C [Fd-3m, no. 227], substitutional W, charge state +1, S = 1/2, approximately D_2d symmetry
functional: DD-PBE0 on HSE06 geometries
combined contribution of all carbon atoms to the net spin magnetisation: 0.31 electrons
combined contribution of all tungsten atoms to the net spin magnetisation: 0.69 electrons

alpha-quartz SiO2 [P3221], C on O's site next to interstitial K, charge 0, spin 1/2, about C1 symmetry
functional: PBEsol on HSE06 geometries
combined contribution of all carbon atoms to the net spin magnetisation: 0.77 electrons
combined contribution of all potassium atoms to the net spin magnetisation: 0.00 electrons
combined contribution of all oxygen atoms to the net spin magnetisation: 0.18 electrons
combined contribution of all silicon atoms to the net spin magnetisation: 0.05 electrons